r²SCAN run on amorphous indium zinc oxide with an atomic In:Zn ratio of 1:1, In atom (bonded to 5 O and 1 H; to 6 O without the defect; 2.44 Å from the defect) at an O vacancy holding one H (charge +1; as H on metal; the missing O was bonded to 3 In and 1 Zn; nearest metals In at 2.0 Å, In at 2.3 Å, In at 2.5 Å, Zn at 2.6 Å and Zn at 2.6 Å) (remark: such values missed their lab check, which had only other elements; a learned potential made the glass) finished: indium-115 quadrupolar coupling C_Q = -356 MHz, quadrupolar asymmetry parameter ηQ = 0.48
r²SCAN run on melt-quenched amorphous InGaZnO₄ (quench rate 3 K/ps), In atom (bonded to 5 O; to 6 O without the defect; 2.69 Å from the defect) at an O vacancy holding one H (charge +1; as H on metal; the missing O was bonded to 3 In and 1 Zn; nearest metals Zn at 2.0 Å, In at 2.0 Å, In at 2.7 Å, In at 3.1 Å and Ga at 3.3 Å) (remark: such values missed their lab check, which had only other elements; a learned potential made the glass) finished: indium-115 quadrupolar coupling C_Q = -130 MHz, quadrupolar asymmetry parameter ηQ = 0.49